Computed values

With rev-vdW-DF2, we obtain for Cu(P(CH3)3)Cp adsorbed on Al-terminated θ-CuAl2(001) precovered with 2.7 CH3CH(CH2)CH3 per nm² (1.83 nm² cell) (remark: the search may have missed a lower arrangement of the layer) a shortest bond from adsorbate Cu to surface Al of 2.47 Å, a shortest bond from adsorbate Cu to surface Cu of 2.53 Å, a shortest bond from adsorbate C to surface Al of 2.01 Å, a Cu-P bond length within the adsorbate of 2.30 Å, a longest C-P bond length within the adsorbate of 1.84 Å and a longest C-C bond length within the adsorbate of 1.55 Å.